First-principles data

hafnon (hafnium silicate), +1% uniaxial strain along [001], other dimensions held | GAM | hole effective mass (harmonic mean over directions): 2.421 m_0 | elastic strain energy: 1.212 meV atom⁻¹ | uniaxial stress (tension positive): 4.373 GPa
NaNbO<sub>3</sub> (sodium niobate) (space group P4mm), +1.8% shear strain between [001] and [110] | DFT (r2SCAN) (remark: doubtful) | hole effective mass (harmonic mean over directions): 1.579 m_0
CdLi<sub>2</sub>Te<sub>2</sub> (space group P2<sub>1</sub>/m) | DFT-PBEsol (remark: doubtful) | hole effective mass (harmonic mean over directions): 0.352 m_0
AgNaI<sub>6</sub> (space group P-1) | hybrid DFT (HSE06) (remark: doubtful) | hole effective mass (harmonic mean over directions): 0.944 m_0
Ga2Al4P3As3 (space group P3m1) | DFT (r2SCAN) | hole effective mass (harmonic mean over directions): 0.342 m_0 | G<sub>Hill</sub>: 48.48 GPa | Hill-averaged Young's modulus: 121.4 GPa | elastic stiffness coefficient c<sub>11</sub>: 152.7 GPa | elastic stiffness coefficient c<sub>12</sub>: 53.44 GPa
C22H8S6 (space group P-1), at 0.5 GPa | r2SCAN+D3(BJ) | hole effective mass (harmonic mean over directions): 4.013 m_0
Li<sub>2</sub>NaKRb<sub>4</sub>Te<sub>4</sub> (space group I-42m) | optB86b-vdW (remark: doubtful) | hole effective mass (harmonic mean over directions): 1.132 m_0
SnHf<sub>2</sub>GeO<sub>8</sub> (space group I-4m2) | vdW-DF2 (remark: doubtful) | hole effective mass (harmonic mean over directions): 1.629 m_0